Computed values

We ran r2SCAN on P_Ru at the Σ3 (112)[1-10] STGB in CsCl-type RuAl (one solute atom per 0.87 nm²) (remark: not checked against measurements; the host has moments that may be an artifact) and found that its lowest segregation energy, referenced to a substitutional site in bulk RuAl (negative values favour segregation) is -1.03 eV.